Simulation summary

compound & case & theory & remark & electron barrier shift ΔΦ$_{e}$ at the upper interface (nonstoichiometric minus stoichiometric) [eV] \\
\hline
orthorhombic (Pca2_1) Hf$_{0.5}$Zr$_{0.5}$O$_{2}$(001) ferroelectric capacitor with O-terminated RuO$_{2}$(100) electrodes at zero bias & 8 cation planes thick, ordered alloy, rutile RuO2 strained to fit the film, abrupt single-domain model, polarization counted from cubic fluorite, with 1/2 O added for each outermost cation at its top interface, polarized toward the top interface & PBEsol on r2SCAN+rVV10 geometries & not checked against measurements; sensitive to spin in the reference capacitor; the reference film became distorted at an interface & 1.79 \\